DFT results

PBE0-D3(BJ)//ωB97X-D3(BJ) predicts that HfF3(CO)⁺ formation from gas-phase HfF4(CO) (e⁻ + HfF4(CO) → HfF3(CO)⁺ + F + 2e⁻) (remark: not checked against measurements) has a thermochemical threshold E_th(0 K) of 13.64 eV.
r2SCAN-D4//ωB97X-D3(BJ) predicts that the gas-phase dissociative electron attachment e⁻ + C2H5F → C2H5⁻ + F (parent molecule: fluoroethane) (remark: not checked against measurements) has a thermochemical threshold E_th(0 K) of 5.07 eV.
B2GP-PLYP-D3(BJ)//ωB97X-D3(BJ) gives the gas-phase dissociative electron attachment e⁻ + PhPO3H2 → C6H6O3P (SMILES [O]P(=O)(O)c1ccccc1) + H⁻ (parent molecule: phenylphosphonic acid) (remark: not checked against measurements) a thermochemical threshold E_th(0 K) of 4.28 eV.
r2SCAN-D4//ωB97X-D3(BJ) predicts that the gas-phase dissociative electron attachment e⁻ + TaCl2(OMe) → TaCl(OMe) + Cl⁻ (remark: not checked against measurements; a ground state's spin is unsure) has a thermochemical threshold E_th(0 K) of 1.24 eV.
r2SCAN-D4//ωB97X-D3(BJ) gives the gas-phase ion-pair formation e⁻ + ZnH(OtBu) → ZnH⁻ + OtBu⁺ (rearranged) + e⁻ (remark: not checked against measurements) a thermochemical threshold E_th(0 K) of 8.84 eV.
PBE0-D3(BJ)//ωB97X-D3(BJ) gives the ionizing electron collision that splits a free MgS molecule to give S + Mg⁺ + 2e (remark: not checked against measurements) a thermochemical threshold E_th(0 K) of 9.66 eV.
r2SCAN-D4//ωB97X-D3(BJ) gives the gas-phase dissociative electron attachment e⁻ + GeH2(PMe3) → GeH2⁻ + PMe3 (remark: not checked against measurements) a thermochemical threshold E_th(0 K) of 0.39 eV.
ωB97M-V//ωB97X-D3(BJ) predicts that the gas-phase dissociative electron attachment e⁻ + CoCl(tmeda) → CoCl⁻ + tmeda (tmeda: tetramethylethylenediamine) (remark: not checked against measurements) has a thermochemical threshold E_th(0 K) of 0.78 eV.